First-principles data

According to r2SCAN, Co2NiZnC (P4/mmm) has an orbital-resolved DOS at E_F for Co 3d (eV⁻¹ per Co atom) of 0.31, an orbital-resolved DOS at E_F for Ni 3d (eV⁻¹ per Ni atom) of 0.10, an orbital-resolved DOS at E_F for Zn 3d (eV⁻¹ per Zn atom) of 0.002 and an orbital-resolved DOS at E_F for C 2p (eV⁻¹ per C atom) of 0.045.

According to r2SCAN, tetragonal HfRh₄ intermetallic (No. 87) has a ħω_p of 3.72 eV, an rms band velocity at the Fermi level of 3.31 ×10⁵ m/s, a λ × ρ_0 of 12.9 ×10⁻¹⁶ Ω m², a minimum plasma energy ħω_p of 3.62 eV, a largest principal plasma frequency of 3.92 eV and a resistivity–mean free path product along the best axis of 11.5 ×10⁻¹⁶ Ω m².

At the r2SCAN level, tetragonal francium silver fluoride FrAgF₃ (No. 140) shows a formation enthalpy of -2.0 eV atom⁻¹.

At the r2SCAN+U level, monoclinic rubidium plutonium fluoride RbPu₂F₈ (No. 12) shows a ħω_p of 0.21 eV, an rms band velocity at the Fermi level of 0.19 ×10⁵ m/s, a λ × ρ_0 of 220 ×10⁻¹⁶ Ω m², a minimum plasma energy ħω_p of 0.15 eV, a largest principal plasma frequency of 0.27 eV and a resistivity–mean free path product along the best axis of 147 ×10⁻¹⁶ Ω m².

At the r2SCAN level, orthorhombic Y₃O₄Cl (No. 63) shows a ⟨q_Bader⟩(Y) of 2.21 e, a ⟨q_Bader⟩(O) of -1.44 e and a ⟨q_Bader⟩(Cl) of -0.85 e.

At the r2SCAN level, hexagonal Mg₂RhSn intermetallic (No. 194) shows a Rh 4d orbital occupancy per atom of 8.7, an occupied Rh 4d band centre relative to E_F of -2.33 eV, a Sn 5s orbital occupancy per atom of 1.6, an occupied Sn 5s band centre relative to E_F of -7.81 eV, a Sn 5p orbital occupancy per atom of 3.4 and an occupied Sn 5p band centre relative to E_F of -2.97 eV.

According to HSE06, Pb2B5O9I (Pnn2) has a calculated band-gap energy of 4.2 eV.

At the r2SCAN+U+rVV10 level, trigonal cesium thulium manganese chloride CsTmMnCl₆ (No. 149) (remark: 4f levels left out) shows an energy above the ground-state hull of 32 meV per atom, a ρ_calc of 3.20 g/cm3 and a net magnetic moment excluding 4f moments of 5 μB per formula unit.